[r2SCAN] ScHf5N6 (space group C2/m): average Bader volume of Sc = 8.8 Å^3, average Bader volume of Hf = 11.1 Å^3, average Bader volume of N = 12.4 Å^3
[r²SCAN+rVV10] CaAc4S7 (space group Cm): average Bader volume of Ca = 13.7 Å^3, average Bader volume of Ac = 24.7 Å^3, average Bader volume of S = 32.6 Å^3
[r²SCAN+rVV10] NaAgPtBr6 (space group P-31c): average Bader volume of Na = 9.0 Å^3, average Bader volume of Ag = 19.9 Å^3, average Bader volume of Pt = 16.4 Å^3, average Bader volume of Br = 32.5 Å^3
[r2SCAN] La2PdPt3Ge4 (space group P-4m2): average Bader volume of La = 21.1 Å^3, average Bader volume of Pd = 19.3 Å^3, average Bader volume of Pt = 23.1 Å^3, average Bader volume of Ge = 15.9 Å^3
[r²SCAN+U] Na3Ni(CO3)(PO4) (space group P21/m): average Bader volume of Na = 8.3 Å^3, average Bader volume of Ni = 9.4 Å^3, average Bader volume of C = 3.5 Å^3, average Bader volume of P = 2.8 Å^3, average Bader volume of O = 15.3 Å^3
[r2SCAN] Li2AlO(BO3) (space group P2_1/c): average Bader volume of Li = 3.1 Å^3, average Bader volume of Al = 3.5 Å^3, average Bader volume of B = 1.6 Å^3, average Bader volume of O = 17.4 Å^3
[r²SCAN+rVV10] C20H30Br2Th (space group Fmm2): average Bader volume of Th = 22.2 Å^3, average Bader volume of C = 9.7 Å^3, average Bader volume of H = 7.2 Å^3, average Bader volume of Br = 40.6 Å^3
[r2SCAN] BaNi2Al9 (space group P6/mmm): average Bader volume of Ba = 27.0 Å^3, average Bader volume of Ni = 32.1 Å^3, average Bader volume of Al = 13.6 Å^3
[r2SCAN] CaY3Au2 (space group Pmc2_1): average Bader volume of Ca = 15.6 Å^3, average Bader volume of Y = 19.1 Å^3, average Bader volume of Au = 44.3 Å^3
[r²SCAN+U] LiVO(PO4) (space group P-1): average Bader volume of Li = 3.3 Å^3, average Bader volume of V = 7.0 Å^3, average Bader volume of P = 2.7 Å^3, average Bader volume of O = 14.3 Å^3
[r2SCAN] V5W6Mo (space group Immm): average Bader volume of V = 10.1 Å^3, average Bader volume of W = 18.3 Å^3, average Bader volume of Mo = 15.0 Å^3
[r2SCAN] La2CuAl3 (space group P6_3/mmc): average Bader volume of La = 23.3 Å^3, average Bader volume of Cu = 20.7 Å^3, average Bader volume of Al = 20.2 Å^3